{"compound": "amorphous Ta2O5 with 4.7 OH per 100 Å² of surface", "system": "reaction [C4H9S]* + Ru(EtCp)2 → EtCp* + [C4H9S]Ru(EtCp) (Ru(EtCp)2 = bis(ethylcyclopentadienyl)ruthenium) at a full inhibitor layer of butanethiol (bound by BuSH + OH* → C4H9S* + H2O; 3.1 per nm²), 1.27 nm² surface unit cell, gas-phase pressure of 10 Pa", "method": "transition-state theory on rev-vdW-DF2//r2SCAN+rVV10", "remark": "not checked against measurements; from a constrained structure, not a true saddle; one patch of a glass that a learned potential made; the slab has a lower form; with estimated vibrations", "log10(k/s⁻¹) from the adsorbed state at 250 °C": -16.2}